Relaxed structures from a DFT study of CF2 adsorbed on 4H-SiC(000-1), with one H on each top C atom

They can include metastable forms and reference structures, such as a clean host or a free molecule. Learned potentials proposed many of the starting structures, and made any amorphous part.

A slab (C49F2H24Si48), relaxed in r2SCAN+rVV10 with the first 36 atoms held:
123
Lattice="10.6518 0 0 -5.3259 9.2248 0 0 0 28" pbc="T T F"
H 0 0 5
H 5.326 0 5
H 2.663 1.537 5
H 7.989 1.537 5
H 0 3.075 5
H 5.326 3.075 5
H -2.663 4.612 5
H 2.663 4.612 5
H 0 6.15 5
H 5.326 6.15 5
H -2.663 7.687 5
H 2.663 7.687 5
Si 0 0 6.491
Si 5.326 0 6.491
Si 2.663 1.537 6.491
Si 7.989 1.537 6.491
Si 0 3.075 6.491
Si 5.326 3.075 6.491
Si -2.663 4.612 6.491
Si 2.663 4.612 6.491
Si 0 6.15 6.491
Si 5.326 6.15 6.491
Si -2.663 7.687 6.491
Si 2.663 7.687 6.491
C 3.551 0 7.114
C 8.877 0 7.114
C 0.888 1.537 7.114
C 6.213 1.537 7.114
C -1.775 3.075 7.114
C 3.551 3.075 7.114
C 0.888 4.612 7.114
C 6.213 4.612 7.114
C -1.775 6.15 7.114
C 3.551 6.15 7.114
C -4.438 7.687 7.114
C 0.888 7.687 7.114
Si 3.551 0 9.005
Si 8.877 0 9.005
Si 0.888 1.537 9.005
Si 6.213 1.537 9.005
Si -1.775 3.075 9.005
Si 3.551 3.075 9.005
Si 0.888 4.612 9.005
Si 6.214 4.612 9.005
Si -1.775 6.15 9.005
Si 3.551 6.15 9.005
Si -4.438 7.687 9.005
Si 0.888 7.687 9.005
C 0 0 9.639
C 5.326 0 9.639
C 2.663 1.537 9.639
C 7.989 1.537 9.639
C 0 3.075 9.639
C 5.326 3.075 9.639
C -2.663 4.612 9.639
C 2.663 4.612 9.639
C 0 6.149 9.639
C 5.326 6.15 9.639
C -2.663 7.687 9.639
C 2.663 7.687 9.639
Si 5.326 0 11.523
Si 2.663 1.537 11.523
Si 7.988 1.537 11.522
Si 0 3.075 11.522
Si 5.326 3.074 11.523
Si -2.663 4.612 11.523
Si 2.663 4.612 11.523
Si 0 6.15 11.523
Si 5.326 6.15 11.523
Si -2.663 7.687 11.523
Si 2.663 7.687 11.523
Si -5.326 9.224 11.522
C 1.775 0 12.153
C 7.101 0 12.153
C -0.888 1.536 12.151
C 4.438 1.537 12.154
C 1.775 3.075 12.153
C 7.101 3.075 12.153
C -0.888 4.612 12.153
C 4.438 4.612 12.153
C -3.551 6.149 12.154
C 1.775 6.149 12.152
C -0.888 7.687 12.152
C 4.438 7.687 12.153
Si 1.775 -0.001 14.044
Si 4.438 1.537 14.045
Si 9.763 1.535 14.04
Si 1.777 3.074 14.044
Si 7.101 3.074 14.044
Si -0.889 4.613 14.044
Si 4.439 4.612 14.043
Si -3.551 6.149 14.045
Si 1.776 6.15 14.043
Si -0.888 7.687 14.043
Si 4.438 7.686 14.045
Si 1.775 9.224 14.045
C 0 0 14.64
C 5.326 -0.001 14.641
C 2.663 1.537 14.642
C 7.989 1.537 14.64
C -0.001 3.073 14.638
C 5.326 3.075 14.641
C -2.663 4.612 14.642
C 2.663 4.612 14.639
C 0 6.15 14.639
C 5.326 6.149 14.641
C -2.663 7.687 14.641
C 2.663 7.687 14.641
H 10.65 0.001 15.742
H 2.663 1.537 15.743
H 7.99 1.536 15.742
H -0.01 3.057 15.737
H 5.325 3.075 15.742
H -2.663 4.612 15.743
H 2.67 4.622 15.74
H 5.324 6.149 15.742
H 0.006 6.162 15.74
H -2.662 7.687 15.742
H 2.66 7.682 15.742
H 0 9.222 15.742
F 1.415 3.511 18.019
F -0.39 4.515 18.023
C 0.9 4.71 17.96

A slab (C49F2H24Si48), relaxed in r2SCAN+rVV10 with the first 36 atoms held:
123
Lattice="10.6518 0 0 -5.3259 9.2248 0 0 0 28" pbc="T T F"
H 0 0 5
H 5.326 0 5
H 2.663 1.537 5
H 7.989 1.537 5
H 0 3.075 5
H 5.326 3.075 5
H -2.663 4.612 5
H 2.663 4.612 5
H 0 6.15 5
H 5.326 6.15 5
H -2.663 7.687 5
H 2.663 7.687 5
Si 0 0 6.491
Si 5.326 0 6.491
Si 2.663 1.537 6.491
Si 7.989 1.537 6.491
Si 0 3.075 6.491
Si 5.326 3.075 6.491
Si -2.663 4.612 6.491
Si 2.663 4.612 6.491
Si 0 6.15 6.491
Si 5.326 6.15 6.491
Si -2.663 7.687 6.491
Si 2.663 7.687 6.491
C 3.551 0 7.114
C 8.877 0 7.114
C 0.888 1.537 7.114
C 6.213 1.537 7.114
C -1.775 3.075 7.114
C 3.551 3.075 7.114
C 0.888 4.612 7.114
C 6.213 4.612 7.114
C -1.775 6.15 7.114
C 3.551 6.15 7.114
C -4.438 7.687 7.114
C 0.888 7.687 7.114
Si 3.551 0 9.005
Si 8.877 0 9.005
Si 0.888 1.537 9.005
Si 6.214 1.537 9.005
Si -1.775 3.075 9.005
Si 3.551 3.075 9.005
Si 0.888 4.612 9.005
Si 6.214 4.612 9.005
Si -1.775 6.15 9.005
Si 3.551 6.15 9.005
Si -4.438 7.687 9.005
Si 0.888 7.687 9.005
C 0 0 9.639
C 5.326 0 9.639
C 2.663 1.537 9.639
C 7.989 1.537 9.639
C 0 3.075 9.639
C 5.326 3.075 9.64
C -2.663 4.612 9.639
C 2.663 4.612 9.639
C 0 6.149 9.64
C 5.326 6.15 9.639
C -2.663 7.687 9.639
C 2.663 7.687 9.639
Si 0 0 11.523
Si 5.326 0 11.522
Si 2.663 1.537 11.523
Si 7.989 1.537 11.522
Si 0 3.074 11.522
Si 5.326 3.075 11.523
Si -2.663 4.612 11.523
Si 2.663 4.612 11.523
Si 0 6.149 11.523
Si 5.325 6.15 11.522
Si -2.663 7.688 11.522
Si 2.663 7.687 11.522
C 1.775 0 12.153
C 7.101 -0.001 12.152
C -0.887 1.537 12.152
C 4.439 1.537 12.153
C 1.776 3.075 12.152
C 7.101 3.075 12.154
C -0.888 4.612 12.154
C 4.439 4.612 12.153
C 1.775 6.149 12.153
C -3.551 6.15 12.151
C -0.888 7.687 12.153
C 4.438 7.687 12.153
Si 1.775 0 14.045
Si -0.887 1.536 14.043
Si 4.438 1.537 14.045
Si 1.776 3.074 14.042
Si 7.1 3.074 14.045
Si -0.887 4.612 14.045
Si 4.438 4.612 14.045
Si 1.776 6.149 14.045
Si -3.552 6.151 14.04
Si -0.888 7.687 14.044
Si 4.438 7.688 14.044
Si 1.775 9.223 14.042
C 0 0 14.641
C 5.327 0 14.64
C 2.663 1.537 14.64
C 7.989 1.536 14.638
C 0.001 3.074 14.638
C 5.326 3.075 14.642
C -2.664 4.614 14.638
C 2.663 4.612 14.64
C 0 6.15 14.642
C 5.326 6.15 14.64
C -2.663 7.687 14.64
C 2.663 7.687 14.64
H -0.004 0.005 15.742
H 5.329 0 15.742
H 2.661 1.538 15.742
H 7.994 1.518 15.738
H 0.011 3.064 15.739
H 5.325 3.074 15.743
H -2.674 4.634 15.738
H 2.662 4.61 15.742
H 0.001 6.15 15.743
H 5.329 6.15 15.741
H -2.665 7.685 15.741
H 2.663 7.69 15.742
C 8.868 2.894 17.936
F 7.583 3.12 17.983
F -1.241 4.08 18.003

A slab (C49F2H24Si48), relaxed in r2SCAN+rVV10 with the first 36 atoms held:
123
Lattice="10.6518 0 0 -5.3259 9.2248 0 0 0 28" pbc="T T F"
H 0 0 5
H 5.326 0 5
H 2.663 1.537 5
H 7.989 1.537 5
H 0 3.075 5
H 5.326 3.075 5
H -2.663 4.612 5
H 2.663 4.612 5
H 0 6.15 5
H 5.326 6.15 5
H -2.663 7.687 5
H 2.663 7.687 5
Si 0 0 6.491
Si 5.326 0 6.491
Si 2.663 1.537 6.491
Si 7.989 1.537 6.491
Si 0 3.075 6.491
Si 5.326 3.075 6.491
Si -2.663 4.612 6.491
Si 2.663 4.612 6.491
Si 0 6.15 6.491
Si 5.326 6.15 6.491
Si -2.663 7.687 6.491
Si 2.663 7.687 6.491
C 3.551 0 7.114
C 8.877 0 7.114
C 0.888 1.537 7.114
C 6.213 1.537 7.114
C -1.775 3.075 7.114
C 3.551 3.075 7.114
C 0.888 4.612 7.114
C 6.213 4.612 7.114
C -1.775 6.15 7.114
C 3.551 6.15 7.114
C -4.438 7.687 7.114
C 0.888 7.687 7.114
Si 3.551 0 9.005
Si 8.877 0 9.005
Si 0.888 1.537 9.005
Si 6.214 1.537 9.005
Si -1.775 3.075 9.005
Si 3.551 3.075 9.005
Si 0.888 4.612 9.005
Si 6.213 4.612 9.005
Si -1.775 6.15 9.005
Si 3.551 6.15 9.005
Si -4.438 7.687 9.005
Si 0.888 7.687 9.005
C 0 0 9.64
C 5.326 0 9.639
C 2.663 1.537 9.639
C 7.989 1.537 9.639
C 0 3.075 9.64
C 5.326 3.075 9.639
C -2.663 4.612 9.639
C 2.663 4.612 9.639
C 0 6.15 9.639
C 5.326 6.15 9.639
C -2.663 7.688 9.639
C 2.663 7.687 9.639
Si 0 0 11.523
Si 5.326 0 11.523
Si 2.663 1.538 11.522
Si 7.989 1.537 11.522
Si 0 3.075 11.523
Si 5.325 3.075 11.522
Si -2.663 4.612 11.523
Si 2.663 4.612 11.522
Si 0 6.15 11.523
Si 5.326 6.15 11.522
Si -2.663 7.688 11.522
Si 2.663 7.688 11.522
C 1.775 0 12.153
C 7.101 0 12.153
C -0.888 1.538 12.154
C 4.438 1.538 12.153
C 1.776 3.075 12.152
C 7.101 3.075 12.152
C -0.888 4.613 12.155
C 4.438 4.612 12.153
C -3.551 6.15 12.152
C 1.776 6.15 12.152
C -0.888 7.688 12.153
C 4.438 7.688 12.153
Si 1.775 0 14.044
Si 7.101 0 14.044
Si -0.888 1.537 14.045
Si 4.438 1.538 14.044
Si 1.776 3.076 14.043
Si 7.1 3.074 14.041
Si -0.886 4.613 14.047
Si 4.438 4.612 14.044
Si 1.776 6.15 14.042
Si -3.552 6.151 14.041
Si -0.887 7.688 14.044
Si 4.438 7.688 14.044
C 0 0 14.641
C 5.326 0 14.641
C 2.663 1.538 14.64
C 7.989 1.538 14.641
C 0.001 3.074 14.641
C 5.326 3.075 14.64
C 2.663 4.613 14.64
C 7.987 4.613 14.638
C 0.002 6.151 14.64
C 5.326 6.15 14.64
C -2.663 7.687 14.64
C 2.663 7.687 14.64
H 0.001 0 15.742
H 5.326 0 15.742
H 2.662 1.54 15.742
H 7.987 1.538 15.742
H 0.015 3.073 15.742
H 5.327 3.074 15.742
H 2.657 4.613 15.741
H 7.96 4.613 15.737
H 0.016 6.155 15.74
H 5.327 6.15 15.742
H -2.664 7.687 15.742
H 2.662 7.685 15.741
C -0.867 4.623 17.978
F -1.611 5.697 18.004
F -1.717 3.635 18.066

A slab (C49F2H24Si48), relaxed in r2SCAN+rVV10 with the first 36 atoms held:
123
Lattice="10.6518 0 0 -5.3259 9.2248 0 0 0 28" pbc="T T F"
H 0 0 5
H 5.326 0 5
H 2.663 1.537 5
H 7.989 1.537 5
H 0 3.075 5
H 5.326 3.075 5
H -2.663 4.612 5
H 2.663 4.612 5
H 0 6.15 5
H 5.326 6.15 5
H -2.663 7.687 5
H 2.663 7.687 5
Si 0 0 6.491
Si 5.326 0 6.491
Si 2.663 1.537 6.491
Si 7.989 1.537 6.491
Si 0 3.075 6.491
Si 5.326 3.075 6.491
Si -2.663 4.612 6.491
Si 2.663 4.612 6.491
Si 0 6.15 6.491
Si 5.326 6.15 6.491
Si -2.663 7.687 6.491
Si 2.663 7.687 6.491
C 3.551 0 7.114
C 8.877 0 7.114
C 0.888 1.537 7.114
C 6.213 1.537 7.114
C -1.775 3.075 7.114
C 3.551 3.075 7.114
C 0.888 4.612 7.114
C 6.213 4.612 7.114
C -1.775 6.15 7.114
C 3.551 6.15 7.114
C -4.438 7.687 7.114
C 0.888 7.687 7.114
Si 3.551 0 9.005
Si 8.877 0 9.005
Si 0.888 1.537 9.005
Si 6.214 1.537 9.005
Si -1.775 3.075 9.005
Si 3.551 3.075 9.005
Si 0.888 4.612 9.005
Si 6.214 4.612 9.005
Si -1.775 6.15 9.005
Si 3.551 6.15 9.005
Si -4.438 7.687 9.005
Si 0.888 7.687 9.005
C 0 0 9.639
C 5.326 0 9.639
C 2.663 1.537 9.639
C 7.989 1.537 9.639
C 0 3.075 9.64
C 5.326 3.075 9.639
C -2.663 4.612 9.639
C 2.663 4.612 9.639
C 0 6.149 9.64
C 5.326 6.15 9.639
C -2.663 7.687 9.639
C 2.663 7.687 9.639
Si 0 0 11.523
Si 5.326 0 11.523
Si 2.663 1.537 11.523
Si 7.989 1.537 11.522
Si 0 3.075 11.523
Si 5.326 3.075 11.523
Si -2.663 4.612 11.523
Si 2.663 4.612 11.522
Si 0 6.15 11.523
Si 5.325 6.15 11.522
Si -2.663 7.688 11.522
Si 2.663 7.687 11.523
C 1.775 0 12.153
C 7.101 -0.001 12.152
C -0.888 1.537 12.153
C 4.438 1.537 12.153
C 1.776 3.075 12.152
C 7.101 3.074 12.152
C -0.888 4.612 12.155
C 4.438 4.612 12.153
C 1.776 6.149 12.153
C -3.551 6.15 12.151
C -0.888 7.687 12.153
C 4.438 7.687 12.153
Si 1.775 0 14.045
Si 7.101 -0.001 14.043
Si -0.888 1.536 14.044
Si 4.438 1.537 14.045
Si 1.776 3.075 14.043
Si 7.1 3.073 14.043
Si -0.886 4.613 14.046
Si 4.439 4.612 14.045
Si 1.776 6.15 14.044
Si -3.552 6.152 14.04
Si -0.888 7.687 14.043
Si 4.438 7.687 14.045
C 0 0 14.641
C 5.326 0 14.64
C 2.663 1.537 14.641
C 7.988 1.536 14.639
C 0.001 3.074 14.641
C 5.326 3.075 14.641
C 2.663 4.612 14.64
C 7.987 4.613 14.635
C 5.327 6.149 14.64
C 0.001 6.151 14.641
C -2.663 7.686 14.64
C 2.663 7.687 14.64
H 0 -0.001 15.742
H 2.663 1.538 15.742
H 7.985 1.531 15.74
H 0.014 3.066 15.741
H 5.328 3.076 15.742
H 2.662 4.612 15.742
H 7.955 4.632 15.739
H 5.331 6.148 15.741
H 0.004 6.157 15.741
H -2.664 7.682 15.741
H 2.662 7.687 15.742
H 0.001 9.224 15.741
F 8.827 2.901 17.915
C -1.978 4.199 17.944
F -0.76 4.671 17.887

A slab (C49F2H24Si48), relaxed in r2SCAN+rVV10 with the first 36 atoms held:
123
Lattice="10.6518 0 0 -5.3259 9.2248 0 0 0 28" pbc="T T F"
H 0 0 5
H 5.326 0 5
H 2.663 1.537 5
H 7.989 1.537 5
H 0 3.075 5
H 5.326 3.075 5
H -2.663 4.612 5
H 2.663 4.612 5
H 0 6.15 5
H 5.326 6.15 5
H -2.663 7.687 5
H 2.663 7.687 5
Si 0 0 6.491
Si 5.326 0 6.491
Si 2.663 1.537 6.491
Si 7.989 1.537 6.491
Si 0 3.075 6.491
Si 5.326 3.075 6.491
Si -2.663 4.612 6.491
Si 2.663 4.612 6.491
Si 0 6.15 6.491
Si 5.326 6.15 6.491
Si -2.663 7.687 6.491
Si 2.663 7.687 6.491
C 3.551 0 7.114
C 8.877 0 7.114
C 0.888 1.537 7.114
C 6.213 1.537 7.114
C -1.775 3.075 7.114
C 3.551 3.075 7.114
C 0.888 4.612 7.114
C 6.213 4.612 7.114
C -1.775 6.15 7.114
C 3.551 6.15 7.114
C -4.438 7.687 7.114
C 0.888 7.687 7.114
Si 3.551 -0.001 9.005
Si 8.876 0.001 9.005
Si 0.888 1.538 9.004
Si 6.213 1.537 9.006
Si -1.776 3.075 9.006
Si 3.552 3.075 9.005
Si 0.888 4.612 9.005
Si 6.214 4.612 9.006
Si -1.776 6.149 9.006
Si 3.551 6.15 9.004
Si -4.438 7.687 9.005
Si 0.887 7.687 9.005
C 0 0.001 9.637
C 2.663 1.537 9.637
C 7.988 1.539 9.642
C -0.001 3.076 9.64
C 5.328 3.075 9.642
C -2.663 4.612 9.642
C 2.664 4.613 9.637
C -0.001 6.149 9.641
C 5.327 6.15 9.64
C -2.663 7.686 9.641
C 2.662 7.687 9.637
C 0 9.224 9.638
Si -0.001 0 11.519
Si 5.326 0 11.521
Si 2.664 1.537 11.519
Si 7.989 1.539 11.527
Si 0 3.073 11.523
Si 5.327 3.076 11.527
Si 2.664 4.612 11.519
Si 7.988 4.611 11.526
Si 5.324 6.149 11.523
Si 0 6.151 11.524
Si -2.662 7.688 11.524
Si 2.662 7.688 11.519
C 1.775 -0.001 12.149
C 1.777 3.075 12.145
C 1.775 6.149 12.149
C 4.437 7.689 12.145
C 7.1 0 12.15
C -0.887 1.536 12.151
C 4.439 1.536 12.15
C 7.105 3.081 12.171
C -0.892 4.613 12.159
C 4.437 4.612 12.151
C -3.548 6.146 12.159
C -0.888 7.687 12.155
Si 1.772 0.002 14.04
Si -0.887 1.536 14.043
Si 4.437 1.536 14.041
Si 1.779 3.073 14.034
Si -0.875 4.608 14.045
Si 4.437 4.612 14.043
Si 1.778 6.148 14.04
Si 7.092 6.158 14.046
Si -0.886 7.689 14.046
Si 4.435 7.689 14.034
Si 1.775 9.222 14.041
Si 7.095 3.064 14.068
C 5.326 0 14.639
C 2.662 1.535 14.635
C 7.99 1.528 14.64
C 0.008 3.07 14.628
C 5.318 3.071 14.64
C 2.662 4.61 14.636
C 0.002 6.15 14.642
C 5.318 6.154 14.628
C -2.663 7.689 14.642
C 2.662 7.685 14.635
C 5.325 9.223 14.636
C -2.662 4.614 14.721
H 5.33 0.006 15.74
H 2.66 1.54 15.736
H 7.998 1.522 15.739
H 0.015 3.065 15.725
H 5.308 3.075 15.739
H 2.661 4.607 15.737
H 0.032 6.156 15.742
H 5.31 6.158 15.725
H -2.673 7.718 15.742
H 2.667 7.687 15.736
H 5.322 9.22 15.737
C -2.603 4.716 16.217
H -2.087 5.609 16.588
F -1.966 3.638 16.816
F 6.797 4.731 16.816
